A neutral Si vacancy (next to 1 Ge and 3 Sn) in Si2GeSn [P3m1] (36-atom cell, from the pure elements) was studied in DFT (r2SCAN) (remark: doubtful), where its formation enthalpy equals 1.26 eV.

Within PBE+D3(BJ), a neutral V_S center (next to 3 W) in NbWS4 [P-6m2] (24-atom simulation cell, with respect to the elemental phases) is found to have a formation enthalpy of 3.78 eV.